Relaxed structures from a DFT study of randomly placed Ti atoms on Ir sites in Ir (Fm-3m); 12.0 per 100 lattice sites

They can include metastable forms, forms that only their symmetry keeps from distorting, and reference structures, such as a clean host or a free molecule. Many lattices were held, and may come from another functional. Learned potentials proposed many of the starting structures, and made any amorphous part.

A periodic cell (183 Ir and 25 Ti atoms), relaxed in PBEsol with the lattice free:
208
Lattice="3.8407 -9.6087 9.5936 3.8362 -7.6888 -11.5123 13.4293 5.7633 0.0032" pbc="T T T"
Ir 5.739 -7.656 -9.594
Ti 7.72 -5.808 -9.588
Ir 11.503 -5.734 -9.587
Ir 9.602 -3.825 -9.609
Ir 13.396 -3.825 -9.59
Ir 17.221 -3.846 -9.602
Ir 15.302 -1.955 -9.64
Ti 5.746 -9.62 -7.815
Ir 9.566 -9.603 -7.662
Ir 3.839 -7.698 -7.675
Ir 11.505 -7.69 -7.691
Ir 5.768 -5.78 -7.676
Ir 9.624 -5.757 -7.685
Ir 13.418 -5.753 -7.667
Ir 17.293 -5.767 -7.66
Ir 7.679 -3.87 -7.658
Ti 11.52 -3.908 -7.655
Ir 13.406 -1.933 -7.699
Ir 15.335 0.043 -7.672
Ir 7.654 -7.733 -7.649
Ir 15.358 -3.857 -7.645
Ir 7.647 -9.639 -5.752
Ir 11.51 -9.591 -5.784
Ti 5.743 -7.738 -5.782
Ir 9.59 -7.695 -5.764
Ir 13.418 -7.676 -5.752
Ir 7.647 -5.785 -5.776
Ir 11.509 -5.781 -5.755
Ir 15.349 -5.799 -5.76
Ti 1.93 -3.854 -5.771
Ir 5.74 -3.875 -5.765
Ir 13.467 -3.867 -5.773
Ir 9.651 -3.831 -5.77
Ir 17.261 -3.843 -5.785
Ir 11.526 -1.939 -5.758
Ir 15.361 -1.882 -5.761
Ir 13.443 0.007 -5.781
Ti 5.756 -11.558 -5.698
Ir 9.579 -11.542 -5.746
Ir 17.263 -7.666 -5.736
Ir 3.846 -5.774 -5.742
Ir 7.673 -1.907 -5.719
Ir 11.515 -11.508 -3.865
Ir 7.694 -7.683 -3.875
Ir 15.341 -7.666 -3.856
Ir 13.435 -1.931 -3.866
Ir 7.694 0.001 -3.882
Ir 9.611 -13.449 -3.809
Ir 7.685 -11.532 -3.832
Ir 15.358 -11.521 -3.842
Ir 5.738 -9.597 -3.842
Ir 9.592 -9.602 -3.833
Ir 13.439 -9.617 -3.843
Ir 17.261 -9.607 -3.83
Ir 3.861 -7.677 -3.834
Ir 11.516 -7.701 -3.801
Ir 19.184 -7.691 -3.837
Ti 5.763 -5.765 -3.846
Ir 9.58 -5.756 -3.84
Ir 13.43 -5.768 -3.822
Ir 17.278 -5.768 -3.84
Ir 15.352 -3.863 -3.797
Ir 3.872 -3.839 -3.838
Ir 7.642 -3.842 -3.843
Ir 11.5 -3.834 -3.84
Ir 5.769 -1.92 -3.833
Ir 9.575 -1.946 -3.78
Ir 11.521 -0.018 -3.837
Ir 15.354 0.004 -3.843
Ir 13.468 1.92 -3.849
Ti 15.373 -13.498 -1.966
Ti 9.619 -3.919 -1.962
Ti 7.589 -1.846 -1.957
Ti 9.66 0.077 -1.972
Ir 7.673 -17.287 -1.918
Ir 9.584 -15.334 -1.886
Ir 11.495 -13.496 -1.873
Ir 7.677 -13.428 -1.909
Ir 5.763 -11.519 -1.91
Ir 9.635 -11.521 -1.917
Ir 13.432 -11.52 -1.898
Ir 17.221 -11.534 -1.938
Ti 7.686 -9.611 -1.921
Ir 11.475 -9.608 -1.906
Ir 15.357 -9.581 -1.89
Ti 19.164 -9.634 -1.909
Ir 5.749 -7.67 -1.923
Ir 9.596 -7.709 -1.906
Ir 13.462 -7.706 -1.918
Ir 17.254 -7.683 -1.911
Ir 7.642 -5.783 -1.922
Ti 15.337 -5.774 -1.922
Ir 3.838 -5.743 -1.937
Ir 11.52 -5.745 -1.922
Ir 1.92 -3.859 -1.915
Ti 5.712 -3.858 -1.883
Ir 13.442 -3.878 -1.917
Ir 17.272 -3.833 -1.922
Ir 15.332 -1.968 -1.885
Ir 3.849 -1.947 -1.924
Ir 11.447 -1.908 -1.889
Ir 5.724 0.001 -1.907
Ir 13.454 0.003 -1.908
Ir 11.518 1.922 -1.925
Ir 13.44 3.863 -1.914
Ir 7.736 -3.804 -0.058
Ir 7.719 -0.064 -0.056
Ir 7.681 -15.385 0
Ti 9.557 -13.389 0.029
Ir 7.68 -11.545 -0.007
Ir 11.535 -11.542 0.001
Ti 15.351 -11.426 0.001
Ir 5.721 -9.593 0.001
Ir 9.556 -9.626 -0.001
Ir 13.448 -9.603 0.031
Ir 17.296 -9.603 0.001
Ti 3.839 -7.679 0.02
Ir 7.655 -7.693 -0.015
Ir 11.503 -7.671 0.016
Ir 15.328 -7.684 -0.009
Ir 19.216 -7.68 -0.01
Ir 5.757 -5.791 -0.01
Ir 9.6 -5.761 0.01
Ir 13.435 -5.787 -0.011
Ir 17.264 -5.768 -0.005
Ir 3.834 -3.854 0.005
Ir 11.52 -3.845 0.003
Ir 15.34 -3.85 0.027
Ir 5.801 -1.964 -0.035
Ir 1.935 -1.928 -0.003
Ir 13.424 -1.927 0.002
Ir 15.353 -0.055 -0.013
Ir 3.838 0.002 0.019
Ir 11.521 -0.007 0.003
Ir 5.744 1.939 -0.023
Ir 9.604 1.891 0.03
Ir 13.425 1.95 0.009
Ti 11.479 3.859 0.012
Ti 9.654 -1.925 0.13
Ir 7.669 -13.466 1.941
Ir 13.425 -11.558 1.915
Ir 9.604 -11.542 1.897
Ir 7.692 -9.607 1.906
Ir 11.537 -9.613 1.945
Ir 5.726 -7.703 1.905
Ir 9.588 -7.701 1.947
Ir 13.448 -7.704 1.932
Ir 17.283 -7.68 1.912
Ir 3.833 -5.751 1.9
Ir 7.667 -5.762 1.919
Ir 15.368 -5.779 1.909
Ir 13.42 -3.858 1.936
Ir 5.758 -3.839 1.903
Ir 9.597 -3.823 1.897
Ir 17.258 -3.836 1.916
Ir 3.819 -1.917 1.94
Ir 7.688 -1.932 1.884
Ir 11.532 -1.913 1.909
Ir 15.357 -1.921 1.922
Ir 5.741 0.023 1.916
Ir 9.593 0.006 1.902
Ir 13.449 0.02 1.925
Ir 11.507 1.918 1.912
Ir 5.766 -11.514 1.95
Ir 15.338 -9.627 1.972
Ir 11.484 -5.762 1.951
Ir 1.907 -3.839 1.951
Ir 7.646 -11.538 3.828
Ir 5.739 -9.627 3.83
Ir 9.601 -9.563 3.843
Ti 13.44 -9.635 3.844
Ir 3.849 -7.678 3.844
Ir 11.505 -7.653 3.83
Ir 5.778 -5.78 3.824
Ir 13.424 -5.736 3.847
Ir 7.677 -3.859 3.816
Ir 15.34 -3.822 3.837
Ir 9.586 -1.927 3.829
Ir 7.685 -7.69 3.861
Ir 15.346 -7.671 3.865
Ir 9.618 -5.792 3.897
Ir 17.267 -5.774 3.858
Ir 11.526 -3.86 3.861
Ir 3.815 -3.82 3.863
Ir 13.442 -1.933 3.899
Ir 11.521 -0.057 3.85
Ir 15.352 0.011 3.851
Ti 9.524 -7.74 5.747
Ir 3.865 -5.756 5.746
Ir 15.36 -5.77 5.749
Ir 11.499 -1.963 5.732
Ir 5.74 -11.53 5.757
Ir 7.665 -9.609 5.763
Ir 5.772 -7.717 5.751
Ir 13.421 -7.707 5.753
Ti 11.511 -5.769 5.813
Ir 7.688 -5.741 5.75
Ir 9.609 -3.868 5.752
Ti 13.505 -3.786 5.78
Ti 17.259 -3.839 5.765
Ir 15.365 -1.912 5.769
Ir 9.596 -5.763 7.649
Ir 5.725 -9.595 7.681
Ir 3.841 -7.676 7.671
Ir 7.665 -7.665 7.682
Ir 11.49 -7.724 7.673
Ir 13.451 -5.787 7.686
Ir 15.37 -3.843 7.654

A periodic cell (183 Ir and 25 Ti atoms), relaxed in PBEsol with the lattice free:
208
Lattice="3.839 -7.6809 -11.514 -11.5237 3.8416 -7.6792 7.6763 11.5156 -3.8349" pbc="T T T"
Ir -0.027 5.807 -21.16
Ir -1.935 3.847 -21.115
Ir -5.768 -1.951 -19.212
Ir -3.847 0.006 -19.188
Ir -1.944 1.909 -19.202
Ir -3.847 3.844 -19.224
Ir -0.015 3.827 -19.172
Ir -1.904 5.747 -19.2
Ir 1.92 5.763 -19.192
Ir -0.013 7.679 -19.201
Ti -0.096 1.923 -17.358
Ir -5.772 -3.838 -17.285
Ir -7.701 -1.959 -17.275
Ir -3.885 -1.92 -17.32
Ir -5.756 0.003 -17.279
Ir -1.915 -0.004 -17.273
Ir 3.805 1.939 -17.257
Ir -1.917 3.831 -17.257
Ir 5.723 3.896 -17.268
Ir 0.015 5.731 -17.265
Ti 3.829 5.742 -17.288
Ir -3.869 5.79 -17.267
Ir -1.925 7.68 -17.299
Ir -0.016 9.608 -17.266
Ir -3.825 1.915 -17.248
Ir 1.84 3.747 -17.234
Ir 1.951 7.645 -17.248
Ir -5.761 -1.926 -15.355
Ir -1.928 -1.909 -15.353
Ir 1.909 -1.927 -15.357
Ir -7.669 0.006 -15.376
Ir 0.043 0.048 -15.413
Ir -1.913 1.936 -15.385
Ir 5.758 1.909 -15.376
Ir 7.689 3.842 -15.352
Ir -1.924 5.761 -15.356
Ir 1.919 5.753 -15.374
Ir 3.843 7.701 -15.35
Ir -1.929 9.599 -15.356
Ir -3.824 -3.842 -15.339
Ir -0.015 -3.821 -15.325
Ir -3.834 -0.017 -15.342
Ir 3.855 0.029 -15.347
Ir -5.769 1.93 -15.343
Ir -3.84 3.843 -15.345
Ti -0.068 3.938 -15.306
Ir 3.828 3.851 -15.348
Ir -5.75 5.742 -15.337
Ir 5.758 5.78 -15.34
Ir 0.034 7.644 -15.337
Ir -3.842 7.724 -15.344
Ir 1.919 9.575 -15.343
Ti 1.983 1.933 -15.231
Ir -3.835 -1.934 -13.452
Ti 0.009 -1.897 -13.45
Ir -7.691 1.928 -13.454
Ir -0.003 1.912 -13.494
Ir 1.921 3.863 -13.457
Ir -3.855 5.793 -13.473
Ir 3.842 5.754 -13.456
Ir -0.026 -5.769 -13.425
Ir -1.918 -3.84 -13.449
Ir 1.904 -3.85 -13.44
Ti 3.825 -1.917 -13.439
Ir -5.769 -0.005 -13.447
Ir -1.913 0.002 -13.426
Ir 1.931 -0.024 -13.445
Ir 5.722 -0.036 -13.393
Ir -3.876 1.928 -13.433
Ir 3.863 1.902 -13.42
Ir 7.682 1.947 -13.432
Ir -5.777 3.841 -13.445
Ir -1.935 3.813 -13.422
Ir 5.773 3.838 -13.423
Ti 9.547 3.832 -13.396
Ir -0.012 5.772 -13.391
Ir 7.668 5.783 -13.407
Ir -5.77 7.702 -13.44
Ir -1.911 7.683 -13.444
Ti 1.92 7.685 -13.397
Ir 5.75 7.682 -13.412
Ir -3.847 9.617 -13.438
Ir -0.013 9.582 -13.447
Ir 3.792 9.561 -13.412
Ir -1.947 11.536 -13.44
Ir 3.835 -3.846 -11.557
Ti 1.968 1.915 -11.592
Ir 1.925 -5.756 -11.492
Ir -0.028 -3.81 -11.509
Ir -1.927 -1.911 -11.526
Ir 1.924 -1.93 -11.515
Ir 5.763 -1.937 -11.502
Ir -7.67 -0.026 -11.494
Ir -3.841 -0.002 -11.521
Ir 0.002 0.026 -11.54
Ir 3.841 0.006 -11.499
Ir -9.603 1.926 -11.518
Ir -5.744 1.903 -11.502
Ir -1.938 1.917 -11.491
Ir 5.777 1.928 -11.483
Ir -3.849 3.828 -11.501
Ir 0.007 3.815 -11.533
Ir 7.69 3.84 -11.52
Ir -7.67 3.858 -11.536
Ir 3.847 3.863 -11.523
Ti 5.708 5.722 -11.502
Ir -5.776 5.757 -11.527
Ir -1.92 5.758 -11.521
Ir 1.916 5.758 -11.458
Ir 9.585 5.762 -11.512
Ir -3.844 7.659 -11.495
Ir -0.015 7.693 -11.466
Ir 3.834 7.694 -11.517
Ti 7.731 7.73 -11.488
Ir -5.754 9.63 -11.524
Ir -1.929 9.613 -11.506
Ir 1.889 9.599 -11.533
Ir -3.884 11.533 -11.537
Ir 0.027 11.499 -11.501
Ir -1.914 13.411 -11.496
Ir 1.916 -3.837 -9.598
Ir -0.003 -1.92 -9.576
Ir 3.869 -1.915 -9.581
Ir -5.745 0.019 -9.614
Ir -1.919 0.001 -9.594
Ir 1.906 -0.011 -9.636
Ir 5.756 0.003 -9.582
Ir -7.684 1.931 -9.605
Ti -3.81 1.911 -9.593
Ti -0.07 1.877 -9.607
Ir 3.828 1.91 -9.578
Ir -9.587 3.826 -9.594
Ir -5.762 3.844 -9.605
Ir -1.917 3.844 -9.604
Ir 1.911 3.818 -9.575
Ir 5.741 3.833 -9.588
Ti -0.05 5.723 -9.64
Ir -7.68 5.752 -9.592
Ir -3.851 5.763 -9.617
Ir 3.839 5.759 -9.573
Ir 7.672 5.753 -9.629
Ir -5.776 7.656 -9.594
Ir -1.933 7.678 -9.575
Ti 1.976 7.711 -9.595
Ir 5.747 7.678 -9.562
Ir -3.854 9.624 -9.586
Ir -0.001 9.559 -9.608
Ir 3.833 9.604 -9.581
Ir -1.903 11.528 -9.581
Ir 1.925 11.538 -9.571
Ir -0.011 13.454 -9.586
Ti 7.759 7.645 -7.752
Ir -1.918 -1.917 -7.656
Ir 1.945 -1.933 -7.686
Ir -3.847 -0.015 -7.681
Ir 0.007 0.035 -7.703
Ti 3.837 -0.002 -7.681
Ir -5.755 1.892 -7.685
Ir -1.921 1.935 -7.704
Ir 1.915 1.935 -7.672
Ti -11.462 3.816 -7.725
Ti -7.701 3.833 -7.671
Ir -3.848 3.819 -7.684
Ir 3.811 3.819 -7.685
Ir -5.759 5.745 -7.662
Ir -1.938 5.722 -7.694
Ir 1.862 5.733 -7.695
Ir 5.775 5.786 -7.665
Ir -3.827 7.693 -7.655
Ir 0.025 7.654 -7.704
Ir 1.931 9.595 -7.691
Ti 5.707 9.678 -7.715
Ir -0.02 11.489 -7.651
Ir 3.822 11.526 -7.678
Ti 0 3.844 -7.554
Ir 3.884 7.705 -7.646
Ir -1.936 9.561 -7.631
Ir 1.918 -3.836 -5.756
Ir -1.894 0.02 -5.771
Ir 1.918 -0.005 -5.752
Ti -3.846 1.933 -5.768
Ir -0.002 1.899 -5.762
Ir -5.79 3.834 -5.777
Ir -1.938 3.863 -5.754
Ir 3.867 5.748 -5.762
Ir 0.035 5.754 -5.756
Ti -1.863 7.591 -5.805
Ir 1.928 7.67 -5.776
Ir 7.657 9.542 -5.807
Ir 0.006 -1.927 -5.733
Ir 3.856 1.922 -5.738
Ir 1.934 3.786 -5.711
Ir -3.86 5.789 -5.747
Ti 5.703 7.658 -5.664
Ir 3.845 9.587 -5.735
Ir 5.746 11.513 -5.744
Ir -5.783 1.93 -3.857
Ir -0.01 3.844 -3.855
Ir -0.03 -0.017 -3.8
Ir -1.93 1.909 -3.848
Ti 1.912 1.909 -3.844
Ir 3.848 3.849 -3.814
Ir 1.918 5.735 -3.831
Ir 3.808 7.667 -3.844
Ir 5.758 9.628 -3.83
Ir 0.018 1.914 -1.901
Ir 1.918 3.819 -1.92
Ir 3.813 5.752 -1.937

A periodic cell (183 Ir and 25 Ti atoms), relaxed in PBEsol with the lattice free:
208
Lattice="-0.0026 11.5193 -7.6715 -0.0059 -7.6837 -11.5132 -15.3617 -0.0013 -0.007" pbc="T T T"
Ir -3.809 3.822 -19.169
Ir -11.549 1.937 -17.311
Ir -7.661 1.89 -17.258
Ir -3.841 1.922 -17.283
Ir -9.61 3.83 -17.287
Ir -5.748 3.848 -17.258
Ir -1.885 3.824 -17.297
Ir -13.506 3.85 -17.314
Ti -15.358 1.845 -17.227
Ir -1.954 -1.9 -15.359
Ir -15.366 0.011 -15.351
Ir -11.527 0 -15.365
Ir -7.692 -0.004 -15.368
Ir -3.848 -0.01 -15.356
Ir -9.636 1.918 -15.352
Ir -3.849 3.826 -15.351
Ir -0.005 3.838 -15.375
Ir -1.94 5.726 -15.35
Ir -13.448 5.753 -15.381
Ir -9.568 -1.924 -15.342
Ir -5.767 -1.913 -15.327
Ir -13.448 1.927 -15.323
Ir -5.764 1.916 -15.342
Ir -1.917 1.922 -15.346
Ir -11.53 3.815 -15.342
Ir -7.691 3.818 -15.326
Ir -9.582 5.736 -15.343
Ir -5.822 5.786 -15.316
Ti -11.517 -1.837 -13.506
Ir -13.45 -3.8 -13.432
Ir -9.619 -3.809 -13.428
Ir -5.768 -3.835 -13.429
Ir -1.921 -3.836 -13.438
Ir -15.357 -1.933 -13.417
Ir -7.702 -1.941 -13.426
Ir -3.819 -1.913 -13.413
Ir -13.452 -0.004 -13.436
Ir -9.597 0.007 -13.445
Ir -5.758 0.006 -13.426
Ir -1.931 0 -13.425
Ir -11.521 1.876 -13.419
Ti -7.683 1.946 -13.421
Ir -3.838 1.896 -13.433
Ir -0.033 1.938 -13.429
Ir -13.44 3.829 -13.437
Ir -5.755 3.824 -13.434
Ir -1.936 3.835 -13.436
Ir -9.621 3.871 -13.403
Ti -7.646 5.728 -13.435
Ir -3.823 5.747 -13.439
Ir -11.541 5.754 -13.442
Ir -0.014 5.764 -13.405
Ti -13.517 -5.753 -11.621
Ir -5.775 5.745 -11.558
Ir -11.577 -7.661 -11.498
Ir -5.764 -5.785 -11.51
Ir -9.645 -5.734 -11.51
Ti -1.963 -5.684 -11.517
Ir -15.345 -3.834 -11.52
Ti -11.441 -3.78 -11.527
Ti -7.7 -3.837 -11.475
Ir -3.818 -3.844 -11.545
Ir -13.413 -1.922 -11.529
Ir -9.61 -1.881 -11.501
Ir -5.786 -1.912 -11.521
Ti -1.929 -1.948 -11.503
Ir -11.548 -0.002 -11.507
Ir -7.665 0.04 -11.538
Ir -3.838 0.01 -11.502
Ir -0.02 -0.017 -11.524
Ir -13.445 1.898 -11.515
Ir -9.603 1.939 -11.517
Ir -5.762 1.924 -11.505
Ir -1.91 1.908 -11.513
Ir -15.361 3.835 -11.501
Ir -11.519 3.836 -11.518
Ir -7.673 3.843 -11.514
Ir -3.87 3.822 -11.517
Ir -13.46 5.736 -11.509
Ti -9.664 5.795 -11.464
Ir -1.941 5.762 -11.516
Ir -3.849 7.64 -11.497
Ir -15.352 7.68 -11.549
Ir -11.509 7.662 -11.515
Ir -7.673 7.688 -11.512
Ir -13.391 -3.9 -9.654
Ir -15.339 -5.778 -9.608
Ir -7.707 -5.754 -9.632
Ir -3.834 -5.754 -9.62
Ir -9.636 -3.821 -9.589
Ir -5.744 -3.847 -9.603
Ir -1.92 -3.847 -9.604
Ir -11.547 -1.953 -9.634
Ir -7.669 -1.911 -9.558
Ir -3.82 -1.937 -9.627
Ir -0.017 -1.917 -9.584
Ir -13.448 -0.005 -9.582
Ir -9.603 0.002 -9.592
Ir -5.773 0.005 -9.586
Ir -1.926 -0.014 -9.59
Ir -11.534 1.937 -9.553
Ti -7.732 1.906 -9.64
Ir -3.837 1.916 -9.563
Ir -0.01 1.921 -9.572
Ir -9.606 3.817 -9.603
Ir -5.771 3.824 -9.584
Ir -1.916 3.833 -9.59
Ir -13.462 3.854 -9.563
Ir -15.348 5.736 -9.589
Ir -7.692 5.742 -9.586
Ir -11.549 5.765 -9.597
Ir -3.813 5.755 -9.572
Ir -13.46 7.677 -9.605
Ir -9.598 7.652 -9.577
Ir -5.767 7.669 -9.622
Ir -1.931 7.667 -9.588
Ir -11.51 9.59 -9.616
Ir -7.706 9.605 -9.605
Ir -3.853 9.592 -9.601
Ir -0.015 9.578 -9.59
Ti -11.487 -5.826 -9.497
Ti -7.685 -3.857 -7.851
Ti -0.037 11.447 -7.753
Ir -0.015 -3.853 -7.699
Ir -11.519 -3.836 -7.676
Ir -3.843 -3.844 -7.672
Ir -13.442 -1.927 -7.684
Ir -9.607 -1.939 -7.664
Ir -1.913 -1.915 -7.674
Ir -11.505 0.014 -7.665
Ir -7.664 0.031 -7.657
Ir -3.864 -0.011 -7.704
Ir -0.004 0.008 -7.658
Ir -13.464 1.935 -7.676
Ir -9.552 1.902 -7.676
Ir -1.94 1.936 -7.67
Ir -11.537 3.846 -7.67
Ir -3.839 3.834 -7.669
Ti -0.063 3.801 -7.678
Ir -7.675 3.852 -7.701
Ti -13.395 5.799 -7.671
Ir -9.644 5.764 -7.663
Ir -5.749 5.757 -7.669
Ir -1.885 5.752 -7.672
Ir -0.017 7.648 -7.664
Ir -11.515 7.675 -7.685
Ir -7.693 7.657 -7.676
Ir -3.876 7.687 -7.68
Ir -9.568 9.608 -7.654
Ti -5.751 9.592 -7.679
Ir -1.936 9.622 -7.671
Ir -7.646 11.477 -7.704
Ir -5.804 -1.924 -7.645
Ti -5.716 1.926 -7.629
Ir -13.495 9.603 -7.639
Ir -9.622 -3.86 -5.8
Ir -13.427 -3.838 -5.773
Ir -5.789 -3.843 -5.767
Ir -1.944 -3.848 -5.775
Ti -7.648 -1.973 -5.829
Ir -3.847 -1.921 -5.763
Ir -0.007 -1.929 -5.763
Ir -1.932 -0.007 -5.755
Ir -3.844 1.927 -5.756
Ir -13.449 3.842 -5.761
Ir -9.613 3.847 -5.761
Ir -5.75 3.819 -5.767
Ir -15.359 5.749 -5.811
Ir -7.674 5.769 -5.77
Ir -3.869 5.759 -5.763
Ir -13.422 7.676 -5.754
Ti -9.604 7.701 -5.761
Ir -5.764 7.7 -5.764
Ir -11.504 -1.897 -5.747
Ir -13.461 0.017 -5.736
Ir -9.545 -0.039 -5.704
Ir -5.734 -0.02 -5.734
Ir -11.552 1.912 -5.747
Ir -7.698 1.904 -5.743
Ir -0.002 1.917 -5.728
Ir -1.918 3.832 -5.741
Ir -11.506 5.746 -5.728
Ir -1.915 7.688 -5.749
Ir -13.485 -1.902 -3.862
Ir -1.909 -1.926 -3.855
Ir -11.512 -0.021 -3.853
Ir -3.857 -0.001 -3.852
Ir -5.785 1.929 -3.861
Ir -0.003 3.855 -3.863
Ir -13.443 5.773 -3.867
Ti -9.684 -1.981 -3.782
Ir -5.782 -1.911 -3.821
Ti -0.031 -0.06 -3.814
Ti -7.604 0.049 -3.793
Ir -1.9 1.884 -3.838
Ti -13.373 1.953 -3.802
Ti -9.683 1.951 -3.83
Ir -11.52 3.824 -3.837
Ir -7.686 3.833 -3.843
Ir -3.835 3.869 -3.826
Ir -13.426 -0.039 -1.928
Ir -9.597 0.037 -1.935
Ir -5.734 0.007 -1.921
Ir -1.931 0.001 -1.921
Ir -11.521 1.933 -1.895
Ir -7.672 1.909 -1.939
Ir -3.828 1.921 -1.925
Ir -0.028 1.932 -1.927
